First-principles data

Formula; Case; Functional; Remark; Result
α-cristobalite SiO2(101) with 4.9 single silanols per nm²; band of the umbrella of CH3 bonded to Si (2 modes per cell) at the reacting site after the step O-H* + SiMe3(NC4H8) → O-SiMe2(NC4H8)* + CH4, 1.6 nm² cell; r2SCAN+rVV10; "not checked against measurements; the product may have lower forms"; infrared intensity (per cell, field normal to the surface) 22 km/mol
clean (0001) surface of ruthenium; band of the antisymmetric N-H stretch of NH2 bonded to two Ru (one mode per cell) at the reacting site after the step NH3 → NH2* + H* (NH3 dissociates at a bond to H), 1.0 nm² cell; r2SCAN+rVV10; "not checked against measurements; the product may have lower forms"; infrared intensity (per cell, field normal to the surface) 0.1 km/mol
H-terminated Si(100)-(2×1) (one H per dimer atom); "band of the bend of CH bonded to two C (mixed with the C-C stretch of CH bonded to two C; the 2nd highest in wavenumber of 9 such; one mode per cell) at the reacting site after the step Si-H* + SiPh(OMe)3 → Si-SiPh(OMe)2* + MeOH, 1.2 nm² cell"; r2SCAN+rVV10; "not checked against measurements; the product may have lower forms"; infrared intensity (per cell, field normal to the surface) 0.7 km/mol
a-InGaZnO4 (6.9 OH/nm²); "band of the bend of OH bonded to Ga and In (the highest in wavenumber of 4 such; one mode per cell) at the reacting site after the step O-H* + WF6 → O-WF5* + HF, 1.2 nm² cell"; DFT (PBEsol); "not checked against measurements; one small patch, and a learned potential made the glass; the product may have lower forms"; infrared intensity (per cell, field normal to the surface) 3.4 km/mol
hydroxylated monoclinic HfO2(001) (bridging OH density 7.6 nm⁻²); "band of the Hf-O stretch of O bonded to three Hf (mixed with the antisymmetric Hf-O stretch of OH bonded to two Hf; antisymmetric Hf-O stretch of O bonded to three Hf; the higher in wavenumber of 2 such; one mode per cell) at the reacting site after the step O-H* + O-HfCl3* → (O)2HfCl2* + HCl (earlier: HfCl4 binds at O-H and loses Cl as HCl; one surface proton had also moved), 1.1 nm² cell"; DFT (PBEsol); "not checked against measurements; the product may have lower forms; less sure, as it couples to atoms that were held"; infrared intensity (per cell, field normal to the surface) 2.9 km/mol
Ir(111) with fcc-site O at one-quarter-monolayer coverage in a (2×2) arrangement; band of the symmetric C-H stretch of CH2 bonded to C and Ir (one mode per cell) at the reacting site after the step Ru(EtCp)2 → C14H17Ru* + H* (Ru(EtCp)2 dissociates at a C-H bond of an ethyl's CH3), 1.0 nm² cell; DFT (PBEsol); "not checked against measurements; the product may have lower forms"; infrared intensity (per cell, field normal to the surface) 0.5 km/mol
β-Si3N4(0001) with surface densities of 6.0 nm⁻² for NH2 and 6.0 nm⁻² for NH; "band of the twist of NH2 bonded to Hf and Si (mixed with the wag of NH2 bonded to Hf and Si; the higher in wavenumber of 2 such; one mode per cell) at the reacting site before the step N-HfCl(NH2)2* + NH3 → N-Hf(NH2)3* + HCl (earlier: HfCl4 binds at N-H and loses Cl as HCl, then NH3 replaces the grafted group's Cl with NH2, releasing HCl (twice)), 1.5 nm² cell"; rev-vdW-DF2; not checked against measurements; infrared intensity (per cell, field normal to the surface) 4.2 km/mol
hydroxyl-covered wurtzite-type ZnO(0001) with 5.6 bridged OH groups per nm²; "band of the rock of CH3 bonded to Si (the 3rd highest in wavenumber of 3 such; one mode per cell) at the reacting site after the step O-H* + SiMe3(NMe2) → O-SiMe3* + HNMe2, 1.1 nm² cell"; rev-vdW-DF2; "not checked against measurements; the slab has an unscreened polarization field; the product may have lower forms"; infrared intensity (per cell, field normal to the surface) 0.0 km/mol
bare GaAs(110); "band of the umbrella of CH3 bonded to N (mixed with the antisymmetric deformation of CH3 bonded to Si; 2 modes per cell) at the reacting site after the step SiMe3(NMe2) → SiMe3* + NMe2*, 1.4 nm² cell"; DFT (PBEsol); "not checked against measurements; the product may have lower forms; rough, from few k-points"; infrared intensity (per cell, summed over both in-plane directions) 9.9 km/mol
hydroxylated α-Al2O3(0001), with 15.3 bridging OH per nm²; "band of the symmetric Si-Cl stretch of Cl bonded to Si (mixed with the motion of the slab's own bonds; one mode per cell) at the reacting site after the step O-H* + SiCl4 → O-SiCl3* + HCl, 1.4 nm² cell"; DFT (PBEsol); "not checked against measurements; the product may have lower forms; less sure, as it couples to atoms that were held"; infrared intensity (per cell, field normal to the surface) 29 km/mol
(0001)-oriented hexagonal La2O3 with a hydroxylated surface (OH coverage: 10.0 nm⁻²); "band of the bend of OH bonded to three La (the higher in wavenumber of 2 such; one mode per cell) at the reacting site before the step O-H* + SiMe3(NMe2) → O-SiMe3* + HNMe2, 1.2 nm² cell"; DFT (PBEsol); "not checked against measurements; one of several forms of this termination"; infrared intensity (per cell, field normal to the surface) 0.5 km/mol
2×1 reconstruction of clean Si0.75Ge0.25(001); band of the rock of PH2 bonded to Si (one mode per cell) at the reacting site after the step PH3(g) → PH2* + H* (at the two atoms of one dimer (bare Si and bare Si)), 2.4 nm² cell; DFT (PBEsol); "not checked against measurements; the product may have lower forms; rough, from few k-points"; infrared intensity (per cell, summed over both in-plane directions) 53 km/mol